Calculations on C21H15NS2 (P-1, #2) with r2SCAN+rVV10 yield an electron effective mass of 6.00 m₀.

Calculations on Sr4AsNTe (Cmcm, #63) with r2SCAN+rVV10 yield an electron effective mass of 0.35 m₀.

With r2SCAN meta-GGA, we obtain for BaB4O6F2 (P21/c, #14) an electron effective mass of 0.64 m₀.

With r2SCAN+rVV10, we obtain for C8H20Cu3N2O14P4 (P-1) an electron effective mass of 11.00 m₀.

With r2SCAN meta-GGA, we obtain for SrGeO3 (R-3) an electron effective mass of 0.40 m₀.

With r2SCAN meta-GGA, we obtain for Ru3Ca2O8 (C2/m, #12) an electron effective mass of 5.30 m₀.

With r2SCAN+U, we obtain for Sr2Cr2F10·H2O (Cmce, #64) an electron effective mass of 2.10 m₀.

With r2SCAN+U+rVV10, we obtain for CrCuCsCl6 (C2, #5) an electron effective mass of 25.00 m₀.

With r2SCAN+rVV10, we obtain for KYCuBr6 (C2) an electron effective mass of 11.00 m₀.

Calculations on Ca11C2N10 (P42/mnm, #136) with r2SCAN meta-GGA yield an electron effective mass of 0.58 m₀.

Calculations on C3H8BrNPd (P21/c) with r2SCAN+rVV10 yield an electron effective mass of 1.30 m₀.

With r2SCAN+U, we obtain for MnP3O9 (P212121, #19) an electron effective mass of 16.00 m₀.

With r2SCAN+rVV10, we obtain for C5H7ClNO4PZn (P21/c, #14) an electron effective mass of 29.00 m₀.

Calculations on Rb2Cs3AtO6 (C2/m, #12) with r2SCAN meta-GGA yield an electron effective mass of 0.79 m₀.

Calculations on Y2CaTe4 (Imma, #74) with r2SCAN+rVV10 yield an electron effective mass of 0.38 m₀.

Calculations on NiCdLi2F6 (R3, #146) with r2SCAN+U yield an electron effective mass of 0.59 m₀.

With r2SCAN+rVV10, we obtain for TlNaK2Br4 (P2/m, #10) an electron effective mass of 0.63 m₀.

With r2SCAN+rVV10, we obtain for C12H34Cl2N4O2P2Pt (P-1) an electron effective mass of 2.90 m₀.

With r2SCAN meta-GGA, we obtain for K3SmP2O8 (P21/m, #11) an electron effective mass of 0.88 m₀.

Calculations on NiZnGe2O6 (C2/c, #15) with r2SCAN+U yield an electron effective mass of 0.32 m₀.

Calculations on La4N2Se3 (C2/c) with r2SCAN+rVV10 yield an electron effective mass of 1.10 m₀.

Calculations on Na2Zn2(C2O4)3·2H2O (P21/c) with r2SCAN+rVV10 yield an electron effective mass of 18.00 m₀.

Calculations on dietzeite (Ca2CrO4(IO3)2·H2O) with r2SCAN meta-GGA yield an electron effective mass of 47.00 m₀.

With r2SCAN+rVV10, we obtain for C8H6ClI (P1, #1) an electron effective mass of 3.60 m₀.

With r2SCAN meta-GGA, we obtain for LiP2 (P21/c, #14) an electron effective mass of 0.58 m₀.

Calculations on MnMg14SrO16 (Pmmm, #47) with r2SCAN+U yield an electron effective mass of 0.36 m₀.

With r2SCAN meta-GGA, we obtain for TiO2(H) an electron effective mass of 1.90 m₀. In the lab, TiO2 (anatase, I41/amd) shows an electron mass of 1 m_e (single crystal).

With r2SCAN+U+rVV10, we obtain for NaHgCrCl6 (P-31c) an electron effective mass of 14.00 m₀.

With r2SCAN+rVV10, we obtain for C2H2N10Rb2 (P21/c, #14) an electron effective mass of 9.10 m₀.

Calculations on Ba5P2OSe (Cmc21, #36) with r2SCAN+rVV10 yield an electron effective mass of 0.38 m₀.

Calculations on TlK2CsI4 (P2/m, #10) with r2SCAN+rVV10 yield an electron effective mass of 0.62 m₀.

Calculations on Na3Tm3ZrS8 (R-3m) with r2SCAN meta-GGA yield an electron effective mass of 0.88 m₀.